First-principles data

At the rev-vdW-DF2 level, Cu5 supported on trimethylsilylated α-cristobalite SiO2(101) with OSiMe3 and OH surface densities of 2.4 and 2.4 nm⁻², respectively (lowest-energy isomer identified, without surface reaction) (remark: the same calculation in r2SCAN+rVV10 missed its lab check; an atom lies within the surface; may include a change of the surface itself; includes the cost of raising sunken adatoms to the surface) shows an energy gain per atom on clustering of isolated adatoms (positive if clustering is favourable) of 1.46 eV and a reaction energy for cluster(N) → cluster(N−1) + isolated adatom, all adsorbed of 1.57 eV.

At the r²SCAN+rVV10 level, Re3 cluster on W(110) (lowest-energy isomer identified, without surface reaction) (remark: this method missed its lab check) shows an energy gain per atom on clustering of isolated adatoms (positive if clustering is favourable) of 0.05 eV, a reaction energy for cluster(N) → cluster(N−1) + isolated adatom, all adsorbed of 0.32 eV, an energy per atom above the bulk-metal reference of 0.95 eV and an E_bind per atom, free-atom reference (positive = stable) of 7.01 eV.

At the RPBE level, a 2-atom Mo cluster on bare TiN(100) (lowest form found, unreacted with the surface) (remark: the same calculation in r2SCAN+rVV10 missed its lab check) shows an energy gain per atom on clustering of isolated adatoms (positive if clustering is favourable) of 1.28 eV, a reaction energy for cluster(N) → cluster(N−1) + isolated adatom, all adsorbed of 2.56 eV, an energy per atom above the bulk-metal reference of 2.68 eV and an E_bind per atom, free-atom reference (positive = stable) of 2.97 eV.

At the DFT-PBEsol level, In2 cluster on Cu(100) (lowest-energy isomer identified, without surface reaction) (remark: the same calculation in r2SCAN+rVV10 missed its lab check) shows an energy gain per atom on clustering of isolated adatoms (positive if clustering is favourable) of 0.02 eV, a reaction energy for cluster(N) → cluster(N−1) + isolated adatom, all adsorbed of 0.04 eV and an E_bind per atom, free-atom reference (positive = stable) of 3.15 eV.

At the DFT-PBEsol level, Ir2 cluster on Ru(0001) (lowest-energy isomer identified, without surface reaction) (remark: the same calculation in r2SCAN+rVV10 missed its lab check) shows an energy gain per atom on clustering of isolated adatoms (positive if clustering is favourable) of 0.24 eV, a reaction energy for cluster(N) → cluster(N−1) + isolated adatom, all adsorbed of 0.48 eV, an energy per atom above the bulk-metal reference of 1.26 eV and an E_bind per atom, free-atom reference (positive = stable) of 7.11 eV.

According to r²SCAN+rVV10, Sb_3 cluster supported on a MoS2 monolayer (lowest-energy isomer identified, without surface reaction) (remark: this method missed its lab check) has an energy gain per atom on clustering of isolated adatoms (positive if clustering is favourable) of 1.67 eV, a reaction energy for cluster(N) → cluster(N−1) + isolated adatom, all adsorbed of 2.38 eV and an E_bind per atom, free-atom reference (positive = stable) of 1.94 eV.

At the HSE06+D3(BJ)//r²SCAN+rVV10 level, Ir_6 on fully CH3-terminated Si(111) (one CH3 on each top Si atom) (lowest-energy isomer identified, without surface reaction) (remark: the same calculation in r2SCAN+rVV10 missed its lab check; may include a change of the surface itself; an atom lies within the surface; includes the cost of raising sunken adatoms to the surface; a larger cell may hold a lower, longer shape; rests on an intact structure that is metastable against reacting with the surface) shows an energy gain per atom on clustering of isolated adatoms (positive if clustering is favourable) of 0.19 eV.

According to r²SCAN+rVV10, a supported W_6 cluster on bare TaC(100) (lowest-energy isomer identified, without surface reaction) (remark: this method missed its lab check; a larger cell may hold a lower, longer shape) has an energy gain per atom on clustering of isolated adatoms (positive if clustering is favourable) of 2.17 eV, an energy per atom above the bulk-metal reference of 1.90 eV, an E_bind per atom, free-atom reference (positive = stable) of 6.46 eV, a fragmentation energy, N → 4 + 2 atoms, both fragments adsorbed of 2.41 eV and a fragmentation energy, N → 3 + 3 atoms, both fragments adsorbed of 3.89 eV.